Computed values

## TaAl (Cmmm, #65), (0 1 0) surface plane, 14.8 Å film
r2SCAN meta-GGA results
remark: doubtful: it includes the strain energy of another functional's geometry
surface energy: 2.14 J/m²

## YB12 (Fm-3m, #225), (0 0 1) surface plane, 11.2 Å film
DFT (PBE) results
work function: 5.30 eV
measured: YB12 (Fm-3m): work function = 4.6 eV